First-principles data

formula  case  method  remark  result
HCHO* → CH<sub>2</sub>* + O* step on the (0001) facet of Ru precovered with 2.9 TMM per nm²  1.02 nm² cell, tmm: trimethylenemethane  harmonic transition-state theory on rev-vdW-DF2  this method missed its lab check on clean surfaces' barriers  200 °C forward rate constant, log10(k/s⁻¹) 1.7; 300 °C forward rate constant, log10(k/s⁻¹) 3.7; 400 °C forward rate constant, log10(k/s⁻¹) 5.2; lg(k<sub>rev</sub>/s⁻¹) at 300 °C, site-normalised, unit coverages -4.2
SiH<sub>2</sub>I<sub>2</sub>* dissociation to SiH<sub>2</sub>I* and I* on the Ni/Si-terminated NiSi(111) surface at a preadsorbed PF<sub>3</sub> coverage of 2.6 nm⁻²  A = 1.16 nm²  harmonic transition-state theory on optB88-vdW//rev-vdW-DF2  the same calculation in rev-vdW-DF2 missed its lab check on clean surfaces' barriers; it may split as it lands; the layer rearranges into a higher form than its reference, and a lower one may exist  200 °C forward rate constant, log10(k/s⁻¹) 7.7; 300 °C forward rate constant, log10(k/s⁻¹) 8.6; 400 °C forward rate constant, log10(k/s⁻¹) 9.3
the reaction Al(CH3CH(CH2)CH3)3* → Al(CH3CH(CH2)CH3)2* + CH3CH(CH2)CH3* on Al/Sc-terminated Al3Sc(111) precovered with 2.0 acac per nm²  2.03 nm² cell, acac: acetylacetonate  harmonic transition-state theory on rev-vdW-DF2  this method missed its lab check on clean surfaces' barriers; the layer rearranges into a higher form than its reference, and a lower one may exist; may be too fast, as any rise to the separated fragments isn't counted  200 °C forward rate constant, log10(k/s⁻¹) 9.2; 300 °C forward rate constant, log10(k/s⁻¹) 9.9; 400 °C forward rate constant, log10(k/s⁻¹) 10.4; log10(s<sub>r</sub>) at 300 °C, with s<sub>r</sub> the reactive sticking coefficient without blocking by the layer -2.0
Mo(NH<sub>3</sub>)P(PF<sub>3</sub>)* dissociation to Mo(NH<sub>3</sub>)(PF<sub>3</sub>)* and P* on the Mo/N termination of β-Mo<sub>2</sub>N(001)  -  harmonic transition-state theory on RPBE//rev-vdW-DF2  -  200 °C forward rate constant, log10(k/s⁻¹) 6.9; 300 °C forward rate constant, log10(k/s⁻¹) 8.0; 400 °C forward rate constant, log10(k/s⁻¹) 8.7; lg(k<sub>rev</sub>/s⁻¹) at 300 °C, site-normalised, unit coverages 10.0
elementary step SiF<sub>3</sub>N(CH<sub>3</sub>)<sub>2</sub>* → N(CH<sub>3</sub>)<sub>2</sub>* + SiF<sub>3</sub>* on Ti<sub>5</sub>Si<sub>3</sub>(0001) with mixed Si/Ti termination  -  harmonic transition-state theory on optB88-vdW//rev-vdW-DF2  the same calculation in rev-vdW-DF2 missed its lab check on barriers; the program warned about an electronic state  200 °C forward rate constant, log10(k/s⁻¹) 8.0; 300 °C forward rate constant, log10(k/s⁻¹) 9.0; 400 °C forward rate constant, log10(k/s⁻¹) 9.6; lg(k<sub>rev</sub>/s⁻¹) at 300 °C, site-normalised, unit coverages 3.2; log₁₀ of the surface reaction probability per collision from the gas phase at 300 °C 0.0
the reaction Ti(CH3CH(CH3)O)* → TiO* + CH3CHCH3* on N/Ti-terminated TiN(100)  -  harmonic transition-state theory on r2SCAN+rVV10//rev-vdW-DF2  the same calculation in rev-vdW-DF2 missed its lab check on barriers  200 °C forward rate constant, log10(k/s⁻¹) 4.1; 300 °C forward rate constant, log10(k/s⁻¹) 5.8; 400 °C forward rate constant, log10(k/s⁻¹) 7.0; lg(k<sub>rev</sub>/s⁻¹) at 300 °C, site-normalised, unit coverages -0.6
reaction Mo(CH3NCH2)* → Mo* + CH3NCH2* on Mo/Si-terminated tetragonal MoSi2(110)  -  harmonic transition-state theory on optB88-vdW//rev-vdW-DF2  the same calculation in rev-vdW-DF2 missed its lab check on barriers; the saddle has no imaginary mode on a rigid slab  200 °C forward rate constant, log10(k/s⁻¹) 5.3; 300 °C forward rate constant, log10(k/s⁻¹) 6.5; 400 °C forward rate constant, log10(k/s⁻¹) 7.3; lg(k<sub>rev</sub>/s⁻¹) at 300 °C, site-normalised, unit coverages 6.8
reaction Ru(dmbd)(CO)* → Ru(CO)* + dmbd* on Al/Ru-terminated RuAl(110)  dmbd: 2,3-dimethylbutadiene  harmonic transition-state theory on rev-vdW-DF2  this method missed its lab check on barriers; close to its periodic image, so may depend on the cell's size  200 °C forward rate constant, log10(k/s⁻¹) 2.0; 300 °C forward rate constant, log10(k/s⁻¹) 3.9; 400 °C forward rate constant, log10(k/s⁻¹) 5.2; lg(k<sub>rev</sub>/s⁻¹) at 300 °C, site-normalised, unit coverages 8.9
reaction Ti(N(CH3)2)3(Cp)* → Ti(cyclo[CCHCHCHCH])(N(CH3)2)3* + H* on Si-terminated C54-TiSi2(111) precovered with 7.7 CH3 per nm²  A = 1.82 nm²  harmonic transition-state theory on r2SCAN+rVV10//rev-vdW-DF2  the same calculation in rev-vdW-DF2 missed its lab check on clean surfaces' barriers; the surface itself rearranges; an adsorbed state may be short-lived; the barrier may be too high, as the path starts above the reactants' lowest state; the layer rearranges into a higher form than its reference, and a lower one may exist; may be too fast, as any rise to the separated fragments isn't counted  200 °C forward rate constant, log10(k/s⁻¹) -18.2; 300 °C forward rate constant, log10(k/s⁻¹) -13.2; 400 °C forward rate constant, log10(k/s⁻¹) -9.7
CH<sub>3</sub>OH* → CH<sub>3</sub>O* + H* on Ir(211) at a MeCp precoverage of 1.6 nm⁻²  A = 1.82 nm²  harmonic transition-state theory on rev-vdW-DF2  this method missed its lab check on clean surfaces' barriers  200 °C forward rate constant, log10(k/s⁻¹) 9.9; 300 °C forward rate constant, log10(k/s⁻¹) 10.4; 400 °C forward rate constant, log10(k/s⁻¹) 10.8; lg(k<sub>rev</sub>/s⁻¹) at 300 °C, site-normalised, unit coverages 3.3
HfF<sub>2</sub>(ads) → HfF(ads) + F(ads) on HfN(100) with mixed Hf/N termination  -  harmonic transition-state theory on rev-vdW-DF2  this method missed its lab check on barriers  200 °C forward rate constant, log10(k/s⁻¹) -6.1; 300 °C forward rate constant, log10(k/s⁻¹) -2.8; 400 °C forward rate constant, log10(k/s⁻¹) -0.4; lg(k<sub>rev</sub>/s⁻¹) at 300 °C, site-normalised, unit coverages 5.0
the reaction acac* + NH3* → Hacac* + NH2* on Rh(100)  Hacac: acetylacetone (enol), acac: acetylacetonate  harmonic transition-state theory on optB88-vdW//rev-vdW-DF2  the same calculation in rev-vdW-DF2 missed its lab check on barriers  base-10 logarithm of the per-site forward rate constant in s⁻¹ at 200 °C and unit coverages 3.9; base-10 logarithm of the per-site forward rate constant in s⁻¹ at 300 °C and unit coverages 5.1; base-10 logarithm of the per-site forward rate constant in s⁻¹ at 400 °C and unit coverages 6.0; lg(k<sub>rev</sub>/s⁻¹) at 300 °C, site-normalised, unit coverages 5.5